Q: What does rev-vdW-DF2 give for the band of the O-H stretch of hydrogen-bonded OH bonded to Si (one mode per cell) at the reacting site after the step O-H* + O-MoOCl3* → (O)2MoOCl2* + HCl (earlier: MoOCl4 binds at O-H and loses Cl as HCl) on a-SiO2 (4.1 OH/nm²) (1.5 nm² supercell) (remark: one small patch, and a learned potential made the glass; the product may have lower forms)?
A: The average interatomic distance in the bonds that stretch is 0.986 Å.